DFT results

| compound | symmetry | system | method | mean radial displacement of the defect's first coordination shell (positive outward) [Å] | maximum host-atom displacement [Å] |
|---|---|---|---|---|---|
| ordered Hf₀.₂₅Ti₀.₇₅Zn₂ | P3m1 | neutral Ti monovacancy (VTi) (next to 4 Ti and 12 Zn), 36-atom simulation cell | DFT-PBEsol | 0.003 | 0.064 |
| YZr₂Ga₉ | P4/mmm | neutral Ga monovacancy (VGa) (site 3 of 4), 24-atom simulation cell | DFT (r2SCAN) | -0.071 | 0.262 |
| Sc₃ZrO₆ | P2₁/m | neutral O monovacancy (VO) (site 2 of 6), 40-atom simulation cell | DFT (r2SCAN) | 0.002 | 0.031 |
| ordered Mg₀.₅Cd₀.₅S₀.₇₅Te₀.₂₅ | Cmmm | neutral S monovacancy (VS) (next to 2 Cd and 4 Mg), 32-atom simulation cell | DFT-PBEsol | 0.275 | 0.363 |